Compound & Space group & System & Theory & Remark & Magnetization M [μ_B/atom] & measured \\
\hline
MnIrZn4 & C2/m & - & optB88-vdW & - & 0.00 & - \\
CoAg6Al & P4/mmm & +2.25% biaxial strain in the (001) plane, other dimensions held & r2SCAN meta-GGA & - & 0.00 & - \\
MnHgTe2 & R-3m & spins parallel & HSE06 hybrid DFT & - & 0.87 & - \\
USb2 & Pnma & - & DFT-LDA & - & 0.70 & - \\
wolframite-type NiMoO4 & P2/c & +1.6% uniaxial strain along [010], other dimensions held & DFT (PBEsol) & - & 0.33 & - \\
CaNi3Sn4O12 & Im-3 & - & r2SCAN meta-GGA & - & 0.30 & - \\
Ni3Fe & I4/mmm & - & MS1 & - & 1.28 & Fe0.25Ni0.75 (Pm-3m): saturation moment per atom = 1.22 μB (single crystal, 300 K, atomically ordered, volume magnetization) \\
Rb2FeBr5 & I4mm & - & PBE0-1/3 & not the ground state & 0.62 & - \\
RbFeO6I & P312 & at 20 GPa & DFT (PBEsol) & doubtful: it relaxed to a cell whose proportions differ from the given one's by over 8% & 0.22 & - \\
Mn4Rh4CoIr3Si4 & P-43m & - & r2SCAN meta-GGA & - & 1.25 & - \\
NaRuBiSbO6 & R3 & +1.2% biaxial strain in the (0001) plane & r2SCAN meta-GGA & - & 0.10 & - \\
Hf3NbFe4 & P4/mmm & - & WC & - & 0.13 & - \\
DyCu2Pb & Fm-3m & - & PBEsol+SOC & - & 1.13 & - \\
RbNaMnH6 & F-43m & on the lattice of KNaMnH6 & WC & - & 0.33 & - \\
Fe3Pt2Co3 & P-4m2 & - & WC & - & 1.75 & - \\
Ni4Cu2InGa & I4/mmm & on the lattice of Pt4Cu2InGa & DFT (PBEsol) & - & 0.00 & - \\